DFT results

With DFT-PBEsol, we obtain for β-RbCrCl₃(100) (12.0 Å thick film) (remark: not the ground state) an ionization potential of 3.24 eV.
With DFT-HSE06, we obtain for MgCd3Cu6Si2 (P3m1) (remark: doubtful: it includes the strain energy of another functional's geometry) a formation energy of -0.09 eV/atom.
Calculations on a neutral native O interstitial in Cr₂TiO₄ (Fddd) (calculated in a cell of 28 atoms) with DFT-PBEsol yield a theoretical widest gap near the Fermi level of 0.505 eV and a theoretical gap between filled and empty levels of 0.505 eV.
With MACE-MPA-0 (machine-learned potential), we obtain for the (101) surface of SrCa2Au3 (P4/mmm) (13.8 Å film) a surface energy of 0.64 J/m2.
With DFT-PBEsol, we obtain for V₄InC₂Sb(11-20) (P-6m2) (4.6 Å thick film) a surface energy of 2.19 J/m2.
Calculations on Y₃Pd₂Ga₃Ge(10-10) (P-62m) (19.1 Å thick film) with DFT-PBEsol yield a surface energy of 1.46 J/m2.
Calculations on WPt₃ (P6₃/mmc) with DFT (LDA) yield a density of states within about 0.2 eV of the Fermi level of 0.596 states/eV per atom.
Calculations on MgCr₆P₄ (P-6m2) with OFR2 (remark: doubtful) yield a density of states within about 0.4 eV of the Fermi level of 0.834 states/eV per atom, a spin polarisation near the Fermi level of -25.21 % and a largest spin moment on one atom of 1.013 μB.
With DFT-PBEsol, we obtain for NbFe₂In(110) (Fm-3m) (8.6 Å thick film) a work function of 4.58 eV.
With BEEF-vdW, we obtain for substitutional Ga on the Sn site in MnCo₂Sn (Fm-3m) (sublattice concentration 1/8) a density of states within about 0.4 eV of the Fermi level of 0.496 states/eV per atom, a spin polarisation near the Fermi level of 40.92 %, a net spin moment of the cell of 39.42 μB and a largest spin moment on one atom of 3.238 μB.
With DFT-r2SCAN, we obtain for the (101) surface of FeIn2S4 (I-42m) (9.9 Å film) a largest spin moment on one atom of 3.291 μB.
Calculations on substitutional W on the Pd site in TiPd₂ (I4/mmm) (sublattice concentration 1/18) with vdW-DF-cx (remark: doubtful: it includes the strain energy of another functional's geometry) yield a substitution energy of 2.28 eV.
With PBEsol+DMFT, we obtain for substitutional Si on the P site in Pb₃Mn₃P₂TeO₁₄ (P321) (sublattice concentration 1/4) (remark: not the ground state) a largest lasting moment of a d shell in the paramagnet of 4.843 μB and a largest instantaneous moment of a d shell of 4.859 μB.
Calculations on double perovskite Sr₂YTaO₆ with DFT-r2SCAN yield a lattice constant a of 5.807 Å, a lattice constant b of 5.884 Å and a lattice constant c of 10.07 Å.
Calculations on a neutral Cu vacancy in CaNiCuSi2 (I-4m2) (25-atom cell) with AM05 yield a density of states within about 0.4 eV of the Fermi level of 0.500 states/eV per atom.
Calculations on S substituting for N (site 1 of 2) in Ga5AlN2As4 (Cm) (1 in 6) with DFT-PBEsol (remark: doubtful: it relaxed to a cell whose proportions differ from the given one's by over 8%) yield a substitution energy of -0.94 eV.
With r²SCAN+D3(BJ), we obtain for Hf2PtSe4Te2 (Cm) a hole mass (harmonic mean over directions) of 0.246 m_e.
Calculations on Ba2Pt6GeAs (R-3m) with PET-MAD-S 1.6 (machine-learned potential) (remark: without LO-TO splitting) yield a highest zone-center phonon of 282 cm-1.
With DFT (LDA), we obtain for Si substituting for C (5-fold site) in Ti2Al2Hf2C5 (R-3m) (1 in 15) (remark: doubtful: the cells may differ in a second way, such as a distortion that only some of them made, so their differences needn't come from the stated change) a density of states within about 0.4 eV of the Fermi level of 0.300 states/eV per atom.
With r²SCAN+D3(BJ), we obtain for ordered HfSnS₁.₅Se₂.₅ (P3m1) a lattice constant a of 3.736 Å and a lattice constant c of 24.47 Å.
With optB88-vdW, we obtain for substitutional Sn on the Al site in ordered Ga₀.₈Al₀.₂As (I-4) (sublattice concentration 1/4) (remark: doubtful: it includes the strain energy of another functional's geometry) a substitution energy of 1.42 eV.
Calculations on Ni₃InSn₂ (P6/mmm) with DFT-PBEsol yield a density of states within about 0.4 eV of the Fermi level of 0.434 states/eV per atom.
With DFT-HSE06, we obtain for LiI(110) (Fm-3m) (4.2 Å thick film) an ionization potential of 6.74 eV. As measured, LiI (Fm-3m) has an ionisation energy of 7.3 eV (photoemission threshold).
Calculations on substitutional Ru on the Ga site in chalcopyrite CuGaSe₂ (I-42d) (sublattice concentration 1/8) with PBEsol+DMFT yield a largest lasting moment of a d shell in the paramagnet of 0.669 μB and a largest instantaneous moment of a d shell of 1.596 μB.
With DFT-PBEsol, we obtain for HgZn₂Te₃(100) (I-4m2) (6.6 Å thick film) a theoretical band gap of 1.26 eV.
With r²SCAN+D3(BJ)-ATM+SOC, we obtain for SrCuBi (P6₃/mmc) a volume of 27.1 Å³/atom.
With DFT-PBEsol, we obtain for Pt₄ZnAu₃ (Fmm2) a theoretical band gap of 0.00 eV.
With DFT-r2SCAN, we obtain for ordered GaAs₀.₈Sb₀.₂ (I-4) a lattice constant a of 9.104 Å and a lattice constant c of 5.760 Å.
Calculations on CuTa₂O₆(100) (P-1) (10.9 Å thick film) with r²SCAN+rVV10 (remark: not the ground state) yield an electron affinity of 5.14 eV.
With MS-B86bl, we obtain for a neutral Se vacancy (site 3 of 6) in NbMo3Se6Te2 (P3m1) (36-atom cell) a density of states within about 0.4 eV of the Fermi level of 0.319 states/eV per atom.
Calculations on La₂NiAl₄Ge₂(100) (I4/mmm) (6.3 Å thick film) with r²SCAN+rVV10 yield a surface energy of 1.26 J/m2.
With revTPSS, we obtain for neutral Ge on the Sn site in Sn₂SiGe₃ (I-4m2) (calculated in a cell of 30 atoms) a density of states within about 0.4 eV of the Fermi level of 0.061 states/eV per atom.